First-principles data

Interstitial silicon (Si(i)) in As2Se3 (C2/m, #12) was studied in r²SCAN+rVV10, where its nearest-neighbor Si-Se distance (charge state +4) equals 2.27 Å, its nearest-neighbor Si-Se distance (charge state +2) equals 2.22 Å, its nearest-neighbor Si-Se distance (charge state +1) equals 2.24 Å and its nearest-neighbor Si-Se distance (charge state 0) equals 2.25 Å.
Within DFT-HSE06, germanium-site silicon (SiGe) in cristobalite-like GeSe2 (I-42d, #122) (remark: this charge state isn't settled) is found to have a nearest-neighbor Si-Se distance (charge state 0) of 2.28 Å, a silicon displacement from the lattice site in the 0 charge state of 0.01 Å, a nearest-neighbor Si-Se distance (charge state -2) of 2.23 Å and a silicon displacement from the lattice site in the -2 charge state of 0.14 Å.
Zinc-site silicon (SiZn) in zinc-blende ZnSe (F-43m, #216) was studied in DD-RSH-CAM, where its nearest-neighbor Si-Se distance (charge state +2) equals 2.29 Å, its silicon displacement from the lattice site in the +2 charge state equals 0.01 Å, its nearest-neighbor Si-Se distance (charge state 0) equals 2.52 Å and its silicon displacement from the lattice site in the 0 charge state equals 0.43 Å.